{"formula": "Ba2ZrPbO6", "sg": "P4/mmm", "case": "+2% uniaxial strain along [110]", "xc": "PET-OMat-S+D3(BJ) (machine-learned potential)", "strain energy Es [meV per atom]": 3.644, "stress along the uniaxial loading direction (positive for tension) [GPa]": 3.745}
{"formula": "orthorhombic P", "sg": "Cmce", "case": "at 1 GPa", "xc": "PBE+D3(BJ)", "distance from phosphorus to the furthest atom in its first coordination sphere [Å]": 2.250, "change in cell volume [%]": -3.593}